DFT results

According to r²SCAN with HSE06 band edges, Ba_i in hexagonal barium aluminate [P63, no. 173] (remark: further charges may be stable) has a photoluminescence linewidth at room temperature for recombination of a valence-band hole with the defect in charge state +1 of 0.64 eV.